Task: estimate the rev-vdW-DF2 result for CoCl* → Co* + Cl* on Si-terminated CoSi$_{2}$(111).
Answer: Co-Cl distance in the transition state (breaking bond) 2.71 Å, magnitude of the transition state's imaginary frequency (rigid slab) 120 cm-1, net Bader charge on the adsorbate in the transition state -0.65 e and zero-point correction to the forward barrier -0.01 eV